Computed values

a single Ni vacancy in amorphous Ni50Zr50 (mean over sites) was studied in RPBE on r2SCAN geometries (remark: not checked against measurements; a learned potential made the glass; only 2 sites gave a value; sites were chosen for an easy hop of the host's atom), where its barrier for a neighbouring Ni atom to hop in equals 0.40 eV.